First-principles data

- Au4BiLa2Zn (P-3m1): DFT-r2SCAN shear modulus 19.2 GPa, Young's modulus 53.2 GPa, Poisson ratio 0.39, density 11.6 g/cm³, hydrostatic bulk modulus 79.7 GPa, universal anisotropy index 1.0
- Fe3Ni5 (Cmmm): DFT-r2SCAN computed band gap 0.0 eV
- La2Ru2Zn (Immm): DFT-r2SCAN formation energy -0.3 eV per atom
- Ag10S11Si3 (P-1): DFT-r2SCAN formation energy -0.4 eV per atom